With r²SCAN, we obtain for an In atom (bonded to 6 O; 2.73 Å from the defect) at interstitial H (charge -1; as a hydroxyl; nearest metals In at 2.5 Å, In at 2.6 Å, In at 2.7 Å, In at 2.9 Å and In at 3.0 Å) in In₂O₃ (amorphous) (remark: such values missed their lab check, which had only other elements; a learned potential made the glass; it may ionize in a larger cell; metals trap two of the electrons, and in HSE06 such forms are almost never as stable as charge +1) a quadrupole coupling C_Q of ¹¹⁵In of -162 MHz and a field-gradient asymmetry η of 0.81.